Crystal, System, Method, Remark, Result
"silylated SiO2 (α-cristobalite, (101) face) with 2.4 –OSi(CH₃)₃ and 2.4 residual OH per nm²", "surface C atom (bonded to 3 H, and to O of the adsorbate; 1.3 Å below the adsorbate-free surface's top heavy atom) beside reacted RuO4 (turned into CH3O4Ru (with CH3 from the slab, on Si)), coverage = 0.61/nm2", HSE06 ΔSCF on r2SCAN+rVV10 geometries, "its lab check passed, but had no case like this; one of several forms of this termination; other products may be lower", BE(C 1s) relative to E_vac of the surface prior to adsorption (single-line experimental calibration) 291.23 eV
the gas-phase addition WOCl4 + HCl → W(OH)Cl5, -, transition-state theory with Eckart tunneling on ωB97M-V//ωB97X-D3(BJ), not checked against measurements; may be far slower at low pressure, log10(k∞/k_coll) at 100 °C -17.1; log10(k∞/k_coll) at 200 °C -14.4; log10(k∞/k_coll) at 300 °C -12.6; log10(k∞/k_coll) at 400 °C -11.3
formation of Si(CH3)(NH2)2(OP(O)(OH)2) and SiH3(NH2) from Si(CH3)(NH2)2(NHSiH3) and H3PO4 in water, "in pure water, 1 M undissociated molecules, continuum solvation only", PBE0-D3(BJ)/SMD//B3LYP-D4, checked against only a few measurements, ΔG at 25 °C -77.9 kJ/mol
gaseous InClBr, name: bromochloroindium, binary-encounter-Bethe (BEB) theory on Hartree-Fock orbitals with an ωB97M-V threshold, not checked against measurements, total electron-impact ionization cross section Q_ion(70 eV) 10.9 Å²; total electron-impact ionization cross section Q_ion(100 eV) 10.4 Å²; total electron-impact ionization cross section Q_ion(200 eV) 8.17 Å²; total electron-impact ionization cross section Q_ion(500 eV) 4.82 Å²; total electron-impact ionization cross section Q_ion(1000 eV) 2.94 Å²